Computed values

Formula & Space group & experiment & Method & Shear modulus μ [GPa] & Young modulus [GPa] \\
\hline
LaPtGe2 & Immm & - & r2SCAN meta-GGA & 61 & 155 \\
Zn2PN3 & Cmc21 & - & r2SCAN meta-GGA & 105 & 266 \\
ordered CdTe0.25S0.75 & I-42m, no. 121 & - & r2SCAN meta-GGA & 16 & 44 \\
TcCoAl & I4mm & - & r2SCAN meta-GGA & 94 & 246 \\
ZrB (zirconium monoboride) & R-3m, no. 166 & - & r2SCAN meta-GGA & 92 & 231 \\
Os2RbO6 & Fd-3m, no. 227 & - & r2SCAN meta-GGA & 85 & 211 \\
WBaN3 & P2_1/c, no. 14 & - & r2SCAN meta-GGA & 34 & 87 \\
TlTi3C & Pm-3m, no. 221 & - & r2SCAN meta-GGA & 82 & 209 \\
MoSi & P2_13, no. 198 & - & r2SCAN meta-GGA & 128 & 322 \\
rock-salt hafnium(III) nitride & - & shear modulus 202 GPa (cubic), Young's modulus 530 GPa (fcc) & r2SCAN meta-GGA & 166 & 416 \\
Zn8Pd4Li & I4/mmm, no. 139 & - & r2SCAN meta-GGA & 39 & 102 \\
Ba2YPaO6 & Fm-3m & - & r2SCAN meta-GGA & 65 & 167 \\
Ni5AcSi3 & Cmcm, no. 63 & - & r2SCAN meta-GGA & 72 & 186 \\
VSbO4 (vanadium antimonate) & I4_1md, no. 109 & - & r2SCAN meta-GGA & 111 & 284 \\
Ge3Te2Se & P-3m1, no. 164 & - & r²SCAN+rVV10 & 49 & 114 \\
SrZnO2 (strontium zincate) & Pnma, no. 62 & - & r2SCAN meta-GGA & 55 & 139 \\